DFT results

C15 HfNi$_{2}$ in Fd$\bar{3}$m, #227 / PW91 / electronic DOS in a window of about ±0.2 eV centered on the Fermi energy: 0.647 states/eV per atom
scandium vanadium aluminum carbide (ScVAlC) in P$\bar{6}$m2, #187, -3% uniaxial strain along [11-20], other dimensions held / DFT (PBEsol) / electronic DOS in a window of about ±0.2 eV centered on the Fermi energy: 0.514 states/eV per atom / energy difference ΔE with respect to the unstrained lattice: 10.50 meV/atom / uniaxial stress σ (positive in tension): -8.142 GPa
lithium bromide (LiBr), ultrathin sheet, +1.6% biaxial strain in its plane / PET-OMat-S (machine-learned potential) (remark: without LO-TO splitting) / top zone-centre optical mode: 308 cm-1
wurtzite BeTe in P6$_{3}$mc, #186 / DFT (PBE) / formation energy from the elements: -0.4 eV/atom
zirconium titanium selenide (ZrTiSe$_{4}$), ultrathin sheet, +2% biaxial strain in its plane / DFT (PBEsol) (remark: doubtful) / energy difference ΔE with respect to the unstrained lattice: 6.449 meV/atom
WPCl, ultrathin sheet, +4% biaxial strain in its plane / DFT (PBE) / calculated E$_{g}$: 0.5 eV
tungsten sulfide (WS$_{2}$) in P4$_{2}$/mnm, #136 / r2SCAN meta-GGA (remark: doubtful: it includes the strain energy of another functional's geometry) / formation energy from the elements: -0.5 eV/atom [measured: WS2 (hexagonal, P63/mmc): formation enthalpy = -259.4 kJ/mol (298 K)]
InGa2Sb3 in Imm2 / PET-MAD-S 1.6 (machine-learned potential) / formation energy from the elements: -0.2 eV/atom
hcp Ni in P6$_{3}$/mmc, #194, +1.6% uniaxial strain along [1-100] / r2SCAN meta-GGA / net spin moment: 0.7 μB per atom [measured: unstrained Ni (Fm-3m): saturation moment per atom = 0.6 μB (bulk value)]
Mn-Fe-Ni compound MnFe$_{2}$Ni$_{3}$ in C2/m, #12, -0.5% biaxial strain in the (100) plane / BLYP / calculated E$_{g}$: 0.0 eV
Ge$_{3}$SeTe$_{2}$ in C2/m, #12 / DFT (PBEsol) / volume: 24 A^3/atom
Pb$_{4}$C$_{3}$Ge in P3m1, #156 / vdW-DF-cx / electronic DOS in a window of about ±0.2 eV centered on the Fermi energy: 0.277 states/eV per atom